First-principles data

We ran r2SCAN on a (021)-oriented surface of AsBeGeP (Cc) (remark: may be polar) and found that its surface energy is 1.14 J/m2. When Al18C18Cr36O (P-6m2) (no spin) is calculated with r2SCAN, the calculated band gap is 0.00 eV.